Calculated properties

DFT (r2SCAN) run on MoRe3S4Te4 (R3m), neutral Re interstitial, 48-atom cell finished: max. displacement of host atoms = 1.361 Å